Computed values

| crystal | space group | method | result |
|---|---|---|---|
| SrF2 | P-62m | r2SCAN | rms displacement at 298 K (Sr, c) 0.090 Å; rms displacement at 298 K (Sr, perpendicular to c) 0.085 Å; rms displacement at 298 K (F, c) 0.106 Å; rms displacement at 298 K (F, perpendicular to c) 0.107 Å |
| MnSb2F12 | P-1, No. 2 | r2SCAN+U+rVV10 | rms displacement at 298 K (Mn, a) 0.119 Å; rms displacement at 298 K (Mn, b) 0.113 Å; rms displacement at 298 K (Mn, c) 0.127 Å; rms displacement at 298 K (Sb, a) 0.110 Å; rms displacement at 298 K (Sb, b) 0.108 Å; rms displacement at 298 K (Sb, c) 0.111 Å |
| Cs2P2Se6 | Immm, No. 71 | r2SCAN+rVV10 | rms displacement at 298 K (Cs, a) 0.169 Å; rms displacement at 298 K (Cs, b) 0.169 Å; rms displacement at 298 K (Cs, c) 0.173 Å; rms displacement at 298 K (P, a) 0.146 Å; rms displacement at 298 K (P, b) 0.167 Å; rms displacement at 298 K (P, c) 0.134 Å |
| CoCsF3 | C2/m, No. 12 | r2SCAN+U | rms displacement at 298 K (F, a) 0.119 Å; rms displacement at 298 K (F, b) 0.120 Å; rms displacement at 298 K (F, c) 0.120 Å |
| SrAg2RhF8 | P2/m | r2SCAN | rms displacement at 298 K (Rh, a) 0.095 Å; rms displacement at 298 K (Rh, b) 0.083 Å; rms displacement at 298 K (Rh, c) 0.092 Å; rms displacement at 298 K (F, a) 0.136 Å; rms displacement at 298 K (F, b) 0.121 Å; rms displacement at 298 K (F, c) 0.125 Å |
| calcium orthosilicate | P2_1/c, No. 14 | r2SCAN | rms displacement at 298 K (O, a) 0.088 Å; rms displacement at 298 K (O, b) 0.089 Å; rms displacement at 298 K (O, c) 0.091 Å |
| Ca2VO3 | Immm | r2SCAN+U | rms displacement at 298 K (Ca, a) 0.065 Å; rms displacement at 298 K (Ca, b) 0.066 Å; rms displacement at 298 K (Ca, c) 0.068 Å; rms displacement at 298 K (V, a) 0.064 Å; rms displacement at 298 K (V, b) 0.071 Å; rms displacement at 298 K (V, c) 0.062 Å |
| RbYO2 | R-3m | r2SCAN | rms displacement at 298 K (Rb, c) 0.100 Å; rms displacement at 298 K (Rb, perpendicular to c) 0.108 Å; rms displacement at 298 K (Y, c) 0.076 Å; rms displacement at 298 K (Y, perpendicular to c) 0.063 Å; rms displacement at 298 K (O, c) 0.085 Å; rms displacement at 298 K (O, perpendicular to c) 0.079 Å |
| Mn2YO5 | Pbam, No. 55 | r2SCAN+U | rms displacement at 298 K (Y, a) 0.064 Å; rms displacement at 298 K (Y, b) 0.057 Å; rms displacement at 298 K (Y, c) 0.062 Å; rms displacement at 298 K (Mn, a) 0.062 Å; rms displacement at 298 K (Mn, b) 0.055 Å; rms displacement at 298 K (Mn, c) 0.051 Å |
| CuFe2As2O10H2 | P-1, No. 2 | r2SCAN+U | rms displacement at 298 K (O, a) 0.099 Å; rms displacement at 298 K (O, b) 0.095 Å; rms displacement at 298 K (O, c) 0.097 Å |
| C4H6CdO2S4 | C2/c, No. 15 | r2SCAN+rVV10 | rms displacement at 298 K (Cd, a) 0.153 Å; rms displacement at 298 K (Cd, b) 0.151 Å; rms displacement at 298 K (Cd, c) 0.178 Å; rms displacement at 298 K (H, a) 0.228 Å; rms displacement at 298 K (H, b) 0.267 Å; rms displacement at 298 K (H, c) 0.212 Å |
| Mn3K2S4 | P2/c, No. 13 | r2SCAN | rms displacement at 298 K (S, a) 0.118 Å; rms displacement at 298 K (S, b) 0.120 Å; rms displacement at 298 K (S, c) 0.119 Å |
| calcium vanadate fluoride | P-1, No. 2 | r2SCAN | rms displacement at 298 K (Ca, a) 0.085 Å; rms displacement at 298 K (Ca, b) 0.100 Å; rms displacement at 298 K (Ca, c) 0.096 Å; rms displacement at 298 K (V, a) 0.077 Å; rms displacement at 298 K (V, b) 0.078 Å; rms displacement at 298 K (V, c) 0.076 Å |
| Sr2AgB2O6 | C2/m, No. 12 | r2SCAN | rms displacement at 298 K (Ag, a) 0.112 Å; rms displacement at 298 K (Ag, b) 0.072 Å; rms displacement at 298 K (Ag, c) 0.078 Å; rms displacement at 298 K (Sr, a) 0.106 Å; rms displacement at 298 K (Sr, b) 0.096 Å; rms displacement at 298 K (Sr, c) 0.090 Å |
| La2(SeO3)3 | Pnma | r2SCAN | rms displacement at 298 K (La, a) 0.081 Å; rms displacement at 298 K (La, b) 0.098 Å; rms displacement at 298 K (La, c) 0.080 Å; rms displacement at 298 K (Se, a) 0.094 Å; rms displacement at 298 K (Se, b) 0.085 Å; rms displacement at 298 K (Se, c) 0.092 Å |
| PbZrO3 | P21/c | r2SCAN | rms displacement at 298 K (Pb, a) 0.105 Å; rms displacement at 298 K (Pb, b) 0.091 Å; rms displacement at 298 K (Pb, c) 0.095 Å; rms displacement at 298 K (Zr, a) 0.082 Å; rms displacement at 298 K (Zr, b) 0.066 Å; rms displacement at 298 K (Zr, c) 0.071 Å |
| W2NdRbO8 | C2/c, No. 15 | r2SCAN | rms displacement at 298 K (W, a) 0.068 Å; rms displacement at 298 K (W, b) 0.066 Å; rms displacement at 298 K (W, c) 0.069 Å; rms displacement at 298 K (O, a) 0.093 Å; rms displacement at 298 K (O, b) 0.090 Å; rms displacement at 298 K (O, c) 0.093 Å |
| MgRb3H5 | I4/mcm, No. 140 | r2SCAN | rms displacement at 298 K (Rb, c) 0.172 Å; rms displacement at 298 K (Rb, perpendicular to c) 0.168 Å; rms displacement at 298 K (Mg, c) 0.130 Å; rms displacement at 298 K (Mg, perpendicular to c) 0.153 Å; rms displacement at 298 K (H, c) 0.239 Å; rms displacement at 298 K (H, perpendicular to c) 0.246 Å |
| TiZrN | Pmmn, No. 59 | r2SCAN | rms displacement at 298 K (N, a) 0.063 Å; rms displacement at 298 K (N, b) 0.058 Å; rms displacement at 298 K (N, c) 0.072 Å |
| VBiCa2O6 | Cmc2_1, No. 36 | r2SCAN | rms displacement at 298 K (Ca, a) 0.095 Å; rms displacement at 298 K (Ca, b) 0.114 Å; rms displacement at 298 K (Ca, c) 0.088 Å; rms displacement at 298 K (Bi, a) 0.093 Å; rms displacement at 298 K (Bi, b) 0.079 Å; rms displacement at 298 K (Bi, c) 0.075 Å |
| InCdPSe | R3m, No. 160 | r2SCAN+rVV10 | rms displacement at 298 K (Se, c) 0.108 Å; rms displacement at 298 K (Se, perpendicular to c) 0.124 Å |
| barium disulfide | C2/c, No. 15 | r2SCAN+rVV10 | rms displacement at 298 K (Ba, a) 0.120 Å; rms displacement at 298 K (Ba, b) 0.122 Å; rms displacement at 298 K (Ba, c) 0.116 Å; rms displacement at 298 K (S, a) 0.119 Å; rms displacement at 298 K (S, b) 0.132 Å; rms displacement at 298 K (S, c) 0.130 Å |
| AgAlSi3O8 | P-1 | r2SCAN | rms displacement at 298 K (Si, a) 0.088 Å; rms displacement at 298 K (Si, b) 0.076 Å; rms displacement at 298 K (Si, c) 0.082 Å; rms displacement at 298 K (O, a) 0.125 Å; rms displacement at 298 K (O, b) 0.111 Å; rms displacement at 298 K (O, c) 0.115 Å |
| ZnF3 | R-3c | r2SCAN | rms displacement at 298 K (Zn, c) 0.078 Å; rms displacement at 298 K (Zn, perpendicular to c) 0.084 Å; rms displacement at 298 K (F, c) 0.123 Å; rms displacement at 298 K (F, perpendicular to c) 0.117 Å |
| β-cadmium diphosphide | P4_32_12, No. 96 | r2SCAN | rms displacement at 298 K (Cd, c) 0.106 Å; rms displacement at 298 K (Cd, perpendicular to c) 0.112 Å; rms displacement at 298 K (P, c) 0.095 Å; rms displacement at 298 K (P, perpendicular to c) 0.092 Å |
| CaRh2O4 | Pnma | r2SCAN | rms displacement at 298 K (O, a) 0.076 Å; rms displacement at 298 K (O, b) 0.062 Å; rms displacement at 298 K (O, c) 0.067 Å |
| SrCaTi2Ge2O10 | P21 | r2SCAN | rms displacement at 298 K (Sr, a) 0.103 Å; rms displacement at 298 K (Sr, b) 0.069 Å; rms displacement at 298 K (Sr, c) 0.128 Å; rms displacement at 298 K (Ca, a) 0.093 Å; rms displacement at 298 K (Ca, b) 0.075 Å; rms displacement at 298 K (Ca, c) 0.118 Å |
| EuVO4 | I41/amd | r2SCAN | rms displacement at 298 K (Eu, c) 0.072 Å; rms displacement at 298 K (Eu, perpendicular to c) 0.076 Å; rms displacement at 298 K (V, c) 0.065 Å; rms displacement at 298 K (V, perpendicular to c) 0.076 Å; rms displacement at 298 K (O, c) 0.092 Å; rms displacement at 298 K (O, perpendicular to c) 0.107 Å |
| MoCs2Se4 | Pnma, No. 62 | r2SCAN+rVV10 | rms displacement at 298 K (Cs, a) 0.166 Å; rms displacement at 298 K (Cs, b) 0.164 Å; rms displacement at 298 K (Cs, c) 0.170 Å; rms displacement at 298 K (Mo, a) 0.130 Å; rms displacement at 298 K (Mo, b) 0.127 Å; rms displacement at 298 K (Mo, c) 0.133 Å |
| low clinoenstatite magnesium metasilicate | - | r2SCAN | rms displacement at 298 K (O, a) 0.071 Å; rms displacement at 298 K (O, b) 0.077 Å; rms displacement at 298 K (O, c) 0.071 Å |
| indium tribromide | C2/m, No. 12 | r2SCAN+rVV10 | rms displacement at 298 K (In, a) 0.129 Å; rms displacement at 298 K (In, b) 0.130 Å; rms displacement at 298 K (In, c) 0.167 Å; rms displacement at 298 K (Br, a) 0.150 Å; rms displacement at 298 K (Br, b) 0.150 Å; rms displacement at 298 K (Br, c) 0.167 Å |
| KMoSbO5 | P21/c | r2SCAN | rms displacement at 298 K (Sb, a) 0.105 Å; rms displacement at 298 K (Sb, b) 0.111 Å; rms displacement at 298 K (Sb, c) 0.101 Å; rms displacement at 298 K (O, a) 0.144 Å; rms displacement at 298 K (O, b) 0.147 Å; rms displacement at 298 K (O, c) 0.153 Å |